Simulation summary

Ca2 F6 Mg1 (Immm) / SevenNet-0 (machine-learned potential) / lowest optical phonon at the zone centre (negative if imaginary) -75.70 cm⁻¹
Cs4 Ni1 Pd1 Sb4 (C2/m) / PET-OMat-S (machine-learned potential) / lowest optical phonon at the zone centre (negative if imaginary) 24.33 cm⁻¹
rocksalt ZrN, uniaxial strain ∥ [001]: -1.6% / SevenNet-l3i5 (machine-learned potential) / lowest optical phonon at the zone centre (negative if imaginary) 451.9 cm⁻¹
rosiaite-type SrSb2O6, -2.4% biaxial strain parallel to (0001) / PBE / lowest optical phonon at the zone centre (negative if imaginary) 120.2 cm⁻¹ / mean electronic relative permittivity 3.377 / long-wavelength refractive index (mean over directions) 1.838 / birefringence (extraordinary less ordinary index) -0.159